{"compound": "gamma-TiAl", "space_group": "P4/mmm", "system": "+3% biaxial strain in the (001) plane", "method": "DFT (LDA)", "remark": "doubtful", "energy relative to the unstrained cell [meV/atom]": 12.80}
{"compound": "W2CSi", "space_group": "Pmm2", "method": "MACE-MPA-0 (machine-learned potential)", "formation energy [eV/atom]": 0.21}